formula	space group	theory	remark	energy relative to the composition-weighted average of Ag6InSb and Pd6InSb in their I4/mmm forms [meV per atom]
Ag3Pd3InSb	Imm2	PET-OMAD-S (machine-learned potential)	doubtful: the cell and its end members may not have kept one structure	-65.82